Task: estimate the ωB97M-V with measured sublimation enthalpies and rev-vdW-DF2's formation energy of the solid result for the reaction Ti(CH3)2Cp2(g) + 6 Al(CH3)2Cl(g) + 13/2 H2(g) → Al3Ti(s) + 3 Al(CH3)Cl2(g) + 2 CpH(g) + 11 CH4(g) (remark: this method missed its lab check).
Answer: reaction enthalpy at 298 K -5.86 eV

Q: What does r2SCAN give for the recoil ejection of HfF5 from the surface of initially bare amorphous HfO2, then modified (O replaced by 2 F: 5.0 per nm²) (kick along the outward normal to the group HfF5 as a whole with ligands that it shared with its neighbours, which has 1 Hf-F and 4 F-Hf bonds to the surface and whose Hf lies 1.87 Å below the highest atom, 1.19 nm² cell at 0 K) (remark: a learned potential made the glass)?
A: The mean Bader charge of the Hf bonded to it (before the kick) is 2.69 e.